DFT-r2SCAN predicts that Y3Ge2 (P4/mbm) has a lowest principal resistivity ρ_min at 300 K (phonon scattering only) of 104.35 μΩ-cm. DFT-PBEsol predicts that Zn3Ni4Si (P4/mmm) has a lowest principal resistivity ρ_min at 300 K (phonon scattering only) of 7.14 μΩ-cm, a ratio of the largest to the smallest principal resistivity of 1.29, a resistivity due to phonon scattering at 77 K, calculated with Ziman's formula of 1.22 μΩ-cm, a temperature coefficient of the phonon-limited resistivity at 300 K of 0.369 % per K, an electron momentum relaxation time at 300 K (Drude model) of 19.8 fs and an unscreened plasma energy ħω_p calculated with the PBEsol functional of 5.42 eV. DFT-r2SCAN predicts that Al3ZnYLa (R3m) (spin-orbit: if heavy) has a lowest principal resistivity ρ_min at 300 K (phonon scattering only) of 39.94 μΩ-cm, a ratio of the largest to the smallest principal resistivity of 1.04, a phonon contribution to the resistivity at 77 K from Ziman's formula with the r2SCAN functional and any spin-orbit coupling (SOC) correction of 6.69 μΩ-cm, a (1/ρ)(dρ/dT) of the phonon-limited resistivity at 300 K in r2SCAN with any SOC correction of 0.360 % per K, an electron Drude lifetime τD at T = 300 K from r2SCAN, with spin–orbit correction if any of 8.6 fs and a bare plasma frequency from the r2SCAN functional, after any correction for spin-orbit effects of 3.75 eV. DFT-r2SCAN gives InMgLi (Cmcm) (spin-orbit: if heavy) a lowest principal resistivity ρ_min at 300 K (phonon scattering only) of 11.12 μΩ-cm, a ratio of the largest to the smallest principal resistivity of 1.14, a phonon contribution to the resistivity at 77 K from Ziman's formula with the r2SCAN functional and any spin-orbit coupling (SOC) correction of 2.22 μΩ-cm, a (1/ρ)(dρ/dT) of the phonon-limited resistivity at 300 K in r2SCAN with any SOC correction of 0.357 % per K, an electron Drude lifetime τD at T = 300 K from r2SCAN, with spin–orbit correction if any of 9.4 fs and a bare plasma frequency from the r2SCAN functional, after any correction for spin-orbit effects of 6.58 eV.